Simulation summary

InSbTe2 (No. 166), point defect Bi_Te, x_Bi = 25% by hybrid DFT (HSE06) → theoretical E_LUMO − E_HOMO 0.000 eV